Simulation summary

Ti3InN (C2/m), Pb-on-In substitution (PbIn), site fraction 1/6 by PET-MAD-S 1.6 (machine-learned potential) → substitution energy 0.26 eV
WSiGe (Amm2) by DFT-PBEsol → density of states within about 0.4 eV of the Fermi level 0.371 states/eV per atom
Ba8La (100) surface (I4/mmm), 19.0-Å-thick slab by DFT-HSE06 → density of states within about 0.2 eV of the Fermi level 1.515 states/eV per atom
Y6RhTe2 (P31m), neutral interstitial Te (Te_i), relative to the pure elements, supercell of 27 atoms by DFT-HSE06 (remark: doubtful: it includes the strain energy of another functional's geometry) → formation energy -0.63 eV
Ta3Pd (Pm-3n), neutral C at an interstitial site (C_i), 32-atom supercell, Pd-rich conditions by MACE-MPA-0 (machine-learned potential) → formation energy 0.93 eV
NiCo2Ge2 (11-20) surface (P-6m2), 3.9-Å-thick slab by DFT-r2SCAN (remark: not the ground state) → work function 4.76 eV
RhCu5, (010) film, approximately 7 Å thick, with Ni on the outermost Cu sites by DFT-HSE06 → density of states within about 0.2 eV of the Fermi level 0.233 states/eV per atom, spin polarisation near the Fermi level -12.49 %, largest spin moment on one atom 1.114 μB
Y3In3ZrTe8 (R-3m), neutral Te-on-Y antisite (TeY), supercell of 30 atoms by DFT-r2SCAN → mean outward shift of the defect site's first shell of neighbours 0.156 Å, largest shift of a host atom 0.777 Å
Pb2CdSn2S5 (R-3m) by SevenNet-l3i5 (machine-learned potential) → elastic constant C11 26.93 GPa, elastic constant C12 100.3 GPa, elastic constant C13 46.84 GPa, elastic constant C33 77.14 GPa, elastic constant C44 -36.88 GPa
ordered GaSe0.5S0.5 (Imm2), sheet, thickness of 2 layers by rev-vdW-DF2 → ionization potential 5.87 eV
ZrSiO4 (I41/amd), Zn substituting for Zr, 1 in 6 by BEEF-vdW → substitution energy 11.11 eV
KSmS2 (11-20) surface (R-3m), 4.1-Å-thick slab by DFT-HSE06 → ionization potential 5.47 eV
Cd2OTe (I-42d) by revTPSS → density of states within about 0.4 eV of the Fermi level 0.212 states/eV per atom
Sc2RuNi (110) surface (P4/mmm), 11.2-Å-thick slab by DFT (LDA) → density of states within about 0.2 eV of the Fermi level 0.676 states/eV per atom
Ir4P5N3 (P1) by DFT (LDA) (remark: doubtful: the gap is so narrow that the bands may be inverted) → mean electron effective mass 1.25 electron masses
γ-Mg2GeO4 by DD-RSH-CAM → theoretical widest gap near the Fermi level 7.366 eV, theoretical gap between filled and empty levels 7.366 eV [experiment: Mg2GeO4 (spinel, Fd-3m): optical gap = 5.1 eV (film, spectroscopic ellipsometry)]
RhPtPd2Ga2 (Pmc21), (110) surface, 10.8 Å film by SG4 (remark: doubtful: it includes the strain energy of another functional's geometry) → surface energy 2.05 J/m²
Rb2Cd5As4 (Cmcm), neutral vacancy on the As sublattice (VAs) (site 2 of 2), relative to the pure elements, supercell of 44 atoms by OFR2 (remark: doubtful: it includes the strain energy of another functional's geometry) → formation energy 2.16 eV
chalcopyrite ZnGeAs2, Ni-on-Zn substitution (NiZn), x_Ni = 10% by DFT-HSE06 (remark: doubtful: the cells may be in different spin or electronic states, so their differences needn't come from the stated change) → theoretical widest gap near the Fermi level 0.874 eV, theoretical gap between filled and empty levels 0.000 eV, net spin moment of the cell 0.500 μB, largest spin moment on one atom 0.747 μB [experiment: undoped ZnGeAs2 (chalcopyrite, I-42d): band gap = 1.16 eV]
Mn2AlO6 (P-31m), (10-10) surface, 8.1 Å film by DFT-r2SCAN → net magnetic moment 0.56 μB per atom
ordered Sn0.5Ge0.5Se0.5Te0.5 (010) surface (R3m), 6.3-Å-thick slab by AM05 (remark: doubtful: it includes the strain energy of another functional's geometry) → surface energy 0.41 J/m²
ScHf3C2S2 (11-20) surface (P3m1), 6.7-Å-thick slab by DFT-r2SCAN → work function 3.42 eV
BaSr4Ca8 (110) surface (C2/m), 5.2-Å-thick slab by HSE12 → theoretical band gap 0.00 eV
Hf4SnAsN2 (P-6m2), W-on-Hf substitution (WHf) (site 2 of 2), site fraction 1/16 by r2SCAN+rVV10 → density of states within about 0.4 eV of the Fermi level 0.357 states/eV per atom